Formula  Symmetry  Theory  Net moment [μB/atom]
Sr₃FeTc₂O₉  P-3m1  r2SCAN+U  0.00
Fe₂O(CO₃)₂  P321  r2SCAN+U  0.00
Rb₃Fe₂I₈  P1  r2SCAN+U+rVV10  0.00
CrSbO₂F₆  P-1  r2SCAN+U+rVV10  0.00
V₂RhPt  Cmmm  r2SCAN  0.00
Y₂Co₂Ga  Cmmm  r2SCAN  0.00
BaVO(H₂PO₄)(PO₄)·H₂O  P2₁/c  r2SCAN+U  0.06
ordered Ba₀.₂Sr₀.₈MoO₃  P4/mmm  r2SCAN+U  0.00
MnPd₄Cu₃  P4/mmm  r2SCAN  0.00
Ca₃Ga  P4₂/n  r2SCAN  0.24
NpIr₂  Fd-3m  r2SCAN  1.19
C₂₈H₂₀CuN₆O₈S₂  P-1  r2SCAN+rVV10  0.02